DFT results

MnPdCo₃Ni₃ (space group No. 6)
functional: optB86b-vdW
remark: doubtful: it includes the strain energy of another functional's geometry
alloy formation enthalpy from the P6̄m2 parent compounds MnPdNi₆ and MnPdCo₆: 20.04 meV per atom